First-principles data

Calculations on the (11-20) surface of GaInPSb in P3m1 (6.3-Å-thick slab) with r2SCAN+D3(BJ) (remark: doubtful: it includes the strain energy of another functional's geometry) yield a surface energy γ of 0.5 J/m2.
Calculations on SrHOCl in P6_3mc with HSE06 yield a formation energy from the elements of -2.2 eV per atom.
Calculations on PdRb2BrCl2I in Amm2 with DD-RSH-CAM yield a calculated electronic band gap of 4.2 eV.
With PBEsol, we obtain for a neutral In-site vacancy (VIn) in ordered BaIn0.5Ga1.5 in Fmmm (24 atoms per supercell) an average DOS within approximately ±0.4 eV of the Fermi level of 0.655 states/eV per atom.
With optPBE-vdW, we obtain for Co2Pt2Ni7 intermetallic in C2/m (remark: doubtful: it includes the strain energy of another functional's geometry) a formation energy from the elements of 0.0 eV per atom.
With PBEsol, we obtain for Zr replacing Hf (ZrHf) in Hf2TaRu intermetallic in P4/mmm (1 out of 16) a ΔE_sub of 0.1 eV.
With optB88-vdW, we obtain for SnSi4C in Cm an average DOS within approximately ±0.4 eV of the Fermi level of 0.131 states/eV per atom.
With vdW-DF-cx, we obtain for LuHCl in R-3m (remark: doubtful: it includes the strain energy of another functional's geometry) a formation energy from the elements of -1.5 eV per atom.